DFT results

InGaZnO4 (amorphous, low density, 5.24 g/cm³), O atom (bonded to 1 Ga and 2 Zn; 3.95 Å from the defect) at an O vacancy (charge 0; the missing O was bonded to 2 In and 2 Zn; nearest metals In at 1.8 Å, In at 2.2 Å, Zn at 2.5 Å and Zn at 2.6 Å) by r2SCAN meta-GGA (remark: not checked against measurements; a learned potential made the glass; with the core hole its sign may differ) => initial-state O 1s core-level binding energy shift relative to the O average in the defect-free film -0.12 eV, initial-state oxygen 1s core-electron binding energy minus that of the same atom without the defect 0.00 eV